First-principles data

Compound	Case	Theory	Remark	Longitudinal force constant Φ_L(W–C) for the 4 C atoms nearest to W [eV/Å²]
cubic diamond (C)	substitutional W impurity (WC), defect charge +1, spin magnetic moment 1 μ_B	DFT (r2SCAN)	rough, as its electronic state depends on the k-points; the force constants are rough	36.5